DFT results

## Cs2TaBr6 (P-3m1)
r2SCAN results
average DOS within approximately ±0.2 eV of the Fermi level: 1.130 states/eV per atom

## SnGe₅S₂Se₄ (C2/m)
ωB97X results
calculated bandgap energy: 4.00 eV